With LAK on r²SCAN geometries, we obtain for an In atom (neighbours O at 2.01, 2.11, 2.20, 2.22 and 2.30 Å; nearest metal Ga at 3.13 Å; 4.67 Å from the defect) at an O vacancy (charge +1; the missing O was bonded to 1 In, 1 Ga and 1 Zn; nearest metals Ga at 1.9 Å, Zn at 2.3 Å, In at 2.5 Å, Zn at 3.2 Å and In at 3.4 Å) in InGaZnO4 (amorphous) (remark: a learned potential made the glass; it may ionize in a larger cell; this form is never the stable one in HSE06) a s-orbital spin population in the atom's PAW sphere of 0.005 electrons, a np↑ − np↓ within the atomic PAW sphere of 0.003 electrons and a l = 2 spin population in the atom's PAW augmentation sphere of 0.001 electrons.